transition-state theory on optB88-vdW//r²SCAN+rVV10 gives aniline adsorbed on methylated a-SiO2 slab modeling SiOCH, bearing 2.8 Si-CH3 groups and 1.4 OH groups per nm² (10 Pa gas pressure, 1.45 nm² cell) (remark: not checked against measurements; one patch of a glass that a learned potential made; the slab may have a lower form) a log10 θeq of the intact molecule at 250 °C, neglecting reactions of -3.4.